Calculations on rhombohedral Zn$_2$Sr$_6$As$_2$Se$_5$ [#166] with r2SCAN+rVV10 yield a volume per atom of 28 Å³/atom.

Calculations on a (3 1 0)-oriented orthorhombic Sb$_2$SiO$_5$ surface [#36] with r2SCAN yield a surface energy σ of 0.1 J/m2.

Calculations on trigonal Na$_6$SeS$_5$ [#150] with r2SCAN+rVV10 yield an E$_{form}$ of -1.0 eV per atom.

Calculations on orthorhombic discandium trisulfide [#71] (nonmagnetic calculation) with r2SCAN yield an E$_{form}$ of -2.2 eV per atom. Measurements on Sc2S3 (Fddd) find a formation enthalpy of -1171.5 kJ/mol (298 K).

Calculations on tetragonal Fe$_2$Sr$_2$BaO$_6$ [#139] with r2SCAN+U yield a rigidity modulus of 54 GPa and an elastic modulus of 140 GPa.

With r2SCAN, we obtain for a (1 0 0)-oriented tetragonal RhTcV$_6$ surface [#139] a surface energy σ of 3.0 J/m2.

With r2SCAN, we obtain for Heusler TiFe$_2$Ge an E$_{form}$ of -0.3 eV per atom.

With r2SCAN, we obtain for tetragonal BiSnPt$_5$ [#139] a volume per atom of 18 Å³/atom.

Calculations on trigonal TcTa$_{15}$LaBa$_7$O$_{48}$ [#143] with PBE0 yield a ρ of 7.01 g/cm³ and an energy above the convex hull of competing phases of 13 meV/atom.

Calculations on a (0 1 1)-oriented triclinic Ti$_{16}$Bi$_8$O$_{43}$ surface [#1] with r2SCAN (remark: may be polar) yield a surface energy σ of 1.0 J/m2.

Calculations on CdZnGe2N4 [Pc] with HSE06+D3 yield an E$_{form}$ of -0.2 eV per atom.

Calculations on the point defect H$_\text{i}$ in trigonal Mg$_2$GeSe$_3$ [#164] with r2SCAN, against HSE06's band edges yield an E$_C$ − E$_D$ of 0.64 eV, an acceptor ionisation energy (E$_A$ − E$_V$) of 0.83 eV, a distance of the deepest charge transition level from the closer band edge of 0.64 eV and a ΔE$_{form}$(H_i, q = +1) at the VBM of 1.33 eV.